## HfZrGe₂O₈ (space group Cm), lattice parameters set to HfTiGe₂O₈ values
r2SCAN results
lowest ω_opt(Γ) (< 0 if imaginary): 86.95 cm⁻¹

## Ti-Ta-Nb compound Ti₂TaNb₃ (space group Cmmm)
PBEsol results
formation enthalpy: 0.05 eV per atom